Calculated properties

Crystal & Space group & Case & Method & Remark & Result \\
\hline
beta-Si$_3$N$_4$ & - & (V$_\text{N}$ + Si$_\text{N}$) complex, first N site 3-coordinate by Si, mean 1.74 Å, second N site 3-coordinate by Si, mean 1.74 Å, spin-only moments 0 μB (charge 0) and 1 μB (charge -1), charge 0 in a higher-lying local minimum & r2SCAN & one charge is never the lowest (negative U); such values missed their lab check & ΔE$_{rel}$ at q = 0, initial geometry q = -1 0.66 eV; S$_{HR}$ in charge state 0, from the geometry of charge state -1 15; energy of the effective phonon mode at charge 0, 1D configuration coordinate for the 0/-1 transition 33 meV; ΔE$_{rel}$ at q = -1, initial geometry q = 0 0.70 eV; S$_{HR}$ in charge state -1, from the geometry of charge state 0 17; energy of the effective phonon mode at charge -1, 1D configuration coordinate for the 0/-1 transition 33 meV \\
monoclinic HfO2 & P21/c & F on O's site next to interstitial H, on the O site with 3 Hf neighbours at a mean 2.08 Å, net spin 1 μB at charge -1 and 0 μB at charge -2, in a metastable form at charge -2 & DD-r2SCAN & one charge is never the lowest (negative U); from an extrapolated curve; such values missed their lab check & ΔE$_{rel}$ at q = -2, initial geometry q = -1 0.71 eV; S$_{HR}$ in charge state -2, from the geometry of charge state -1 19 \\
diamond cubic Si & Fd-3m & C on Si's site next to interstitial H, net spin 0 μB at charge +1 and 1 μB at charge 0 & DD-r2SCAN & such values missed their lab check & ΔE$_{rel}$ at q = +1, initial geometry q = 0 0.10 eV; S$_{HR}$ in charge state +1, from the geometry of charge state 0 3.4; energy of the effective phonon mode at charge +1, 1D configuration coordinate for the +1/0 transition 30 meV; ΔE$_{rel}$ at q = 0, initial geometry q = +1 0.08 eV; S$_{HR}$ in charge state 0, from the geometry of charge state +1 3.0; energy of the effective phonon mode at charge 0, 1D configuration coordinate for the +1/0 transition 27 meV \\
low quartz (SiO$_2$) & - & (V$_\text{O}$ + B$_\text{Si}$) complex, total spin moment of 0 μB in the +1 charge state and 1 μB in the 0 charge state, with a metastable structure in the 0 charge state & r2SCAN & from an extrapolated curve; such values missed their lab check & ΔE$_{rel}$ at q = 0, initial geometry q = +1 3.41 eV \\
4H-SiC & - & (V$_\text{C}$ + As$_\text{Si}$) complex, C(h) and Si(h) sites, M = 1 μB (q = +2) and 0 μB (q = +1) & DD-r2SCAN & such values missed their lab check & ΔE$_{rel}$ at q = +2, initial geometry q = +1 0.45 eV; S$_{HR}$ in charge state +2, from the geometry of charge state +1 10; energy of the effective phonon mode at charge +2, 1D configuration coordinate for the +2/+1 transition 39 meV; ΔE$_{rel}$ at q = +1, initial geometry q = +2 0.45 eV; S$_{HR}$ in charge state +1, from the geometry of charge state +2 9.6; energy of the effective phonon mode at charge +1, 1D configuration coordinate for the +2/+1 transition 40 meV \\
wurtzite GaN & P63mc & P on N's site, net spin 1 μB at charge +1 and 0 μB at charge 0 & HISS & such values missed their lab check & ΔE$_{rel}$ at q = +1, initial geometry q = 0 0.44 eV; S$_{HR}$ in charge state +1, from the geometry of charge state 0 9.7; energy of the effective phonon mode at charge +1, 1D configuration coordinate for the +1/0 transition 36 meV; ΔE$_{rel}$ at q = 0, initial geometry q = +1 0.57 eV; S$_{HR}$ in charge state 0, from the geometry of charge state +1 11; energy of the effective phonon mode at charge 0, 1D configuration coordinate for the +1/0 transition 44 meV \\
α-Al2O3 & R-3c & Ru on Al's site, net spin 2 μB at charge +1 and 1 μB at charge 0 & DD-r2SCAN & such values missed their lab check & ΔE$_{rel}$ at q = +1, initial geometry q = 0 1.06 eV; S$_{HR}$ in charge state +1, from the geometry of charge state 0 12; energy of the effective phonon mode at charge +1, 1D configuration coordinate for the +1/0 transition 80 meV; ΔE$_{rel}$ at q = 0, initial geometry q = +1 1.10 eV; S$_{HR}$ in charge state 0, from the geometry of charge state +1 12; energy of the effective phonon mode at charge 0, 1D configuration coordinate for the +1/0 transition 80 meV \\
InGaZnO$_4$ & P2/m & (H$_\text{i}$ + Li$_\text{Zn}$) complex, cation-ordered structure, total magnetic moment 1 μB for q = +1 and 0 μB for q = 0 & HISS & from an extrapolated curve; such values missed their lab check & ΔE$_{rel}$ at q = +1, initial geometry q = 0 1.16 eV; S$_{HR}$ in charge state +1, from the geometry of charge state 0 33 \\